Simulation summary

An O atom (bonded to 1 In and 2 Ga; 2.70 Å from the defect) at interstitial H (charge -1; as H on metal; nearest metals In at 1.8 Å, Zn at 2.5 Å, Ga at 2.9 Å, In at 3.1 Å and Ga at 3.1 Å) in amorphous InGaZnO4 (cooled at 3 K/ps) was studied in HSE06 on r2SCAN geometries (remark: such values missed their lab check; a learned potential made the glass; usually not the lowest form at this charge; includes a lasting rearrangement of the glass), where its oxygen-17 quadrupolar coupling C_Q equals 5.21 MHz.
A C atom (bonded to H, N and C; one of 2 alike) of intact adsorbed pyridine on aminated m-HfO2(001) (3.8 μ-NH2 nm⁻², 3.8 μ-OH nm⁻²) (surface coverage 0.95 nm⁻²) was studied in r2SCAN+rVV10 (remark: the surface is metastable, as it has a lower form), where its C–H bond length equals 1.08 angstrom, its C–N bond length equals 1.34 angstrom, its d_C-C equals 1.39 angstrom and its height above the topmost non-hydrogen atom of the adsorbate-free surface equals 1.9 angstrom.
A missing O atom next to a Sr substitutional on Hf in ordered Hf0.5Zr0.5O2 in Pc (polar orthorhombic phase, Hf and Zr in alternate (001) planes, charge +1, spin 1/2, on the O site with 2 Hf and 1 Zr at a mean 2.11 Å, about C1 symmetry, nucleus: Zr with 7 O at 2.06 to 2.29 Å, 2.09 Å from the atom with the most spin) was studied in HSE06 hybrid DFT (remark: this charge is never the stable one; the isotropic part is numerically unsure by about 3 MHz; the isotropic part lacks core polarization), where its A(⁹¹Zr) principal value (smallest in magnitude) equals 12.2 MHz, its zirconium-91 principal hyperfine coupling (intermediate in magnitude) equals 12.8 MHz and its ⁹¹Zr hyperfine interaction tensor eigenvalue of greatest magnitude equals 14.1 MHz.
Within PW6B95-D3(BJ)//ωB97X-D3(BJ), the gas-phase ligand exchange V(N(CH3)2)4 + SiH2Cl2 → V(N(CH3)2)3Cl + SiH2ClN(CH3)2 (remark: not checked against measurements) is found to have an enthalpy change from reactants to products at 298 K of -60.6 kJ mol⁻¹.
The reaction HCl(g) → HCl(surface, split or whole) on clean adatom/rest-atom reconstructed Si(111)-(2×2) after uptake of 3.9 HCl/nm² (cell area 1.53 nm²) was studied in HSE06//r2SCAN+rVV10 (remark: r2SCAN+rVV10 missed its lab check on metals; a rebuilt layer, which a real surface needn't reach), where its integral reaction energy at this coverage, averaged from zero coverage equals -2.58 eV and its coverage-averaged reaction energy, 2.0 nm⁻² → this coverage equals -2.24 eV.
Within HSE06 ΔSCF on r2SCAN+rVV10 geometries, a surface Al atom (bonded to 3 O, and to I of the adsorbate; 0.2 Å above the adsorbate-free surface's top heavy atom) beside intact adsorbed HI on clean (0001) face of Al2O3 in the alpha phase (surface coverage 0.73 nm⁻²) (remark: its lab check passed, but had no case like this; its calibration, in a metal, may not carry over; at best metastable, as a reacted form is lower) is found to have a BE(Al 2p3/2) relative to E_vac of the surface prior to adsorption (single-line experimental calibration) of 78.64 eV.
Within harmonic transition-state theory on optB88-vdW//rev-vdW-DF2, Ir(COD)(Cp)(ads) → Ir(cyclo[CCH2CH2CHCHCH2CH2CH])(Cp)(ads) + H(ads) on Ir(111) (cod: 1,5-cyclooctadiene) (remark: the same calculation in rev-vdW-DF2 missed its lab check on barriers; an adsorbate's ring lies on the surface, and has nearly left its metal) is found to have a log10 of the reverse rate constant in s⁻¹ at 300 °C, per site at unit coverages of -13.2.
Au in an interstitial position in B3 AlAs (at the lowest point of the migration energy curve) was studied in DFT (PBEsol) (remark: a rival form or path lies close; not checked against measurements), where its relaxation volume at charge +1, Fermi level at the top of the valence band equals 18.2 Å^3 and its relaxation volume at charge +1, Fermi level at the bottom of the conduction band equals 14.4 Å^3.
A vanadium substitutional on Zr in monoclinic ZrO2 in P2_1/c (spin magnetic moments of 2 and 3 μB in charge states -1 and -2, respectively) was studied in r2SCAN meta-GGA (remark: such energies were too low in their lab check), where its vertical optical transition energy for electron ionization at q = -2 equals 1.26 eV.
an O vacancy near the interface of amorphous Al2O3 on amorphous SiO2 (5.2 Å into the amorphous Al2O3 from interface 1, total charge 0, reaction: among the atoms of the O vacancy + H2, a step that breaks Al-O, Al-H, Al-H, Al-O, Al-H and Al-O and forms Al-O, Al-O, Al-O and Al-H) was studied in RPBE (remark: one path at one site in one model; a more direct path may be much lower; more than one step, with one saddle converged; not checked against measurements), where its transition-state energy, ETS, with the bare neutral site and H2 in the gas phase as the energy zero equals 0.01 eV.
A Ti atom (bonded to 4 N at 1.98 to 2.17 Å and 2 O at 2.15 to 2.22 Å; 3.2 Å from the defect's centre; in the electrode's outer plane) at Al on N's site (2.1 Å into the amorphous Al2O3 from the electrode's outer plane) in a stack of amorphous Al2O3 capacitor with TiN(001) electrodes and 5.2 excess O atoms per nm² was studied in LAK ΔSCF on r2SCAN geometries (remark: atoms' shifts narrowly missed their lab check; one small model of the interface; the stack has a lower, rebuilt form; includes a wider rearrangement of the stack; atoms move off their sites), where its Ti 2p BE shift vs. the same atom without the defect equals -0.57 eV.
Within r2SCAN meta-GGA, an O atom (bonded to 1 Ga and 2 Zn at 1.82 to 1.91 Å) (the higher in coupling of 2 such) in a-GaZnO (Ga:Zn = 1:1) (defect-free quenched configuration #7) (remark: such values missed their lab check; a learned potential made the glass) is found to have an oxygen-17 quadrupolar coupling C_Q of 3.80 MHz and a quadrupole asymmetry parameter η of 0.75.
An ordered monolayer of the carboxylic acid C12H24O2 (R-COOH → RCOO* + ½ H2, R = undecyl) on (110) face of bare tantalum was studied in r2SCAN+rVV10 on rev-vdW-DF2 geometries (remark: not checked against measurements; a small difference, which magnifies errors; at one density or more, a carboxylate has bent over, and binds through its carbon too), where its differential reaction energy per molecule from 3.72 to 4.35 molecules/nm² (negative = favorable) equals -3.3 eV and its differential reaction energy per molecule from 4.35 to 5.21 molecules/nm² (negative = favorable) equals -3.4 eV.
A Zn atom (bonded to 4 O; 3.74 Å from the defect) at an O vacancy with one H 3.1 Å away (charge -1; as H on metal; the missing O was bonded to 3 Ga; the metals nearest to the vacant site are Ga at 1.6 Å, Ga at 2.3 Å, Ga at 2.6 Å, Ga at 3.0 Å and Zn at 3.2 Å) in amorphous In-Ga-Zn-O (In:Ga:Zn = 1:4:1) was studied in HSE06 on r2SCAN geometries (remark: such values missed their lab check; a learned potential made the glass; it may ionize in a larger cell; metals trap two of the electrons, and in HSE06 such forms are almost never as stable as charge +1; includes a lasting rearrangement of the glass), where its ⁶⁷Zn quadrupole coupling constant (C_Q) equals -30.5 MHz.
Mg diffusion along the coincidence interface of Cu(111) with bcc Ta(110) (14:10 surface unit cells, twist angle 10.2°, in-plane strain in Ta of 3.1% and -2.7%) was studied in r2SCAN meta-GGA (remark: this method missed its lab check; an idealized interface), where its activation energy for migration of the Mg–vacancy pair on Cu sites along [-101] equals 1.27 eV and its activation energy for migration of the Mg–vacancy pair on Cu sites along [1-21] equals 1.27 eV.
The band of the symmetric C-H stretch of CH2 bonded to C and N (the higher in wavenumber of 2 such; 2 modes per cell) at the reacting site after the step Hf(NEtMe)4 → Hf(NEtMe)3* + NEtMe* on unpassivated Ge(100) reconstructed into asymmetric dimers with p(2×2) periodicity (simulation cell of 1.3 nm²) was studied in DFT (PBEsol) (remark: not checked against measurements; another conformer than in r2SCAN+rVV10; the product may have lower forms), where its IIR per cell (E ⊥ surface) equals 22 km/mol.
An Al substitutional on B in h-BN in P6_3/mmc (at the measured lattice, charge -1, spin 1/2, about Cs symmetry, nucleus: N with 3 B at 1.43 to 1.49 Å, 1.49 Å from the atom with the most spin, mean of 2 alike) was studied in HSE06 hybrid DFT (remark: this charge is never the stable one), where its isotropic hyperfine parameter A_iso of ¹⁴N equals 9.99 MHz, its dipolar hyperfine coupling T of ¹⁴N (A∥ = A_iso + 2T) equals 2.12 MHz, its CQ(¹⁴N) equals -0.55 MHz, its η equals 0.72, its net unpaired spin inside the atomic Voronoi polyhedron equals 0.044 electrons and its spin-up minus spin-down s occupation in the atom's PAW sphere equals 0.003 electrons.
Al segregant at the Σ11 (113)[1-10] STGB in fcc Au (solute at its minimum-energy site, area per solute 0.71 nm²) was studied in r2SCAN meta-GGA, where its shortest Al-Au distance from the solute equals 2.58 angstrom, its Bader charge on the Al solute atom equals 1.91 e and its Voronoi polyhedral volume of the Al solute atom equals 16.5 Å^3.
Within r2SCAN+rVV10, the band of the rock of NH2 bonded to Ga (2 modes per cell) at the reacting site before the step N-H* + SiMe3(NMe2) → N-SiMe3* + HNMe2 on GaN(10-10), with one NH2 on each top Ga and one H on each top N (1.0 nm² cell) (remark: not checked against measurements) is found to have an IIR per cell (E ⊥ surface) of 0.7 km/mol.
Within harmonic transition-state theory on RPBE//rev-vdW-DF2, the reaction Si2H6* → SiH3SiH2* + H* on Si-terminated CoSi2(111) precovered with 1.3 iPr-amd per nm² (1.49 nm² cell, iPr-amd: N,N'-diisopropylacetamidinate) is found to have a log10 of the reverse rate constant in s⁻¹ at 300 °C, per site at unit coverages of 0.0 and a log10 of the reactive sticking probability at 300 °C, assuming no blocking by the layer of -19.7.
Reacted MeSO3H (split into CH3O3S (with no bond to the surface) and H (on N)) on amorphous Si2N2O with surface densities of 1.7 NH2, 3.4 OH and 3.4 NH per nm² (surface coverage 0.85 nm⁻²) was studied in r2SCAN on r2SCAN+rVV10 geometries (remark: one small patch, and a learned potential made the glass; the surface is metastable, as it has a lower form; other products may be lower), where its vacuum-level shift upon adsorption (vs. the adsorbate-free surface) equals 0.33 eV.
Within rev-vdW-DF2, Al(C2H5)(2,4-pentanedionato) on the Al-terminated (100) facet of NiAl (acac: acetylacetonate) (remark: this method missed its lab check) is found to have a formation energy ΔEf with respect to solid aluminum and gaseous CH4, H2O and H2 of 1.85 eV.
Within rev-vdW-DF2, the band of the C-H stretch of CH bonded to two C and Ru (4 modes per cell) at the reacting site before the step C5H5* + H* → CpH (earlier: CpH dissociates at a bond to H) on clean (0001) surface of ruthenium (simulation cell of 1.0 nm²) (remark: such values missed their lab check in r2SCAN+rVV10) is found to have an intensity-weighted ⟨ν̃_harm⟩ of 3086 cm^-1.
An In atom (bonded to 5 O at 2.00 to 2.39 Å) in amorphous In-Ga-Zn-O (In:Ga:Zn = 5:1:6) (defect-free quenched configuration #7) was studied in r2SCAN meta-GGA (remark: such values missed their lab check, which had only other elements; a learned potential made the glass; the sign means little, as η is near 1), where its ¹¹⁵In quadrupole coupling C_Q (eQV_zz/h) equals -395 MHz and its quadrupole asymmetry parameter η equals 0.96.